Calculated properties

binary-encounter-Bethe (BEB) theory on Hartree-Fock orbitals with an ωB97M-V threshold predicts that gaseous Se(OH)(OiPr) (name: hydroxo(isopropoxo)selenium) (remark: not checked against measurements) has a total electron-impact ionization cross section at 10 eV of 0.283 Å², a total electron-impact ionization cross section at 12 eV of 0.711 Å², a total electron-impact ionization cross section at 15 eV of 1.76 Å², a total electron-impact ionization cross section at 20 eV of 4.68 Å², a total electron-impact ionization cross section at 30 eV of 9.31 Å² and a total electron-impact ionization cross section at 50 eV of 13.4 Å². binary-encounter-Bethe (BEB) theory on Hartree-Fock orbitals with an ωB97M-V threshold gives gaseous SbCl2I (name: dichloroiodoantimony) (remark: not checked against measurements) a total electron-impact ionization cross section at 10 eV of 0.0505 Å², a total electron-impact ionization cross section at 12 eV of 0.874 Å², a total electron-impact ionization cross section at 15 eV of 3.11 Å², a total electron-impact ionization cross section at 20 eV of 7.08 Å², a total electron-impact ionization cross section at 30 eV of 11.8 Å² and a total electron-impact ionization cross section at 50 eV of 14.9 Å².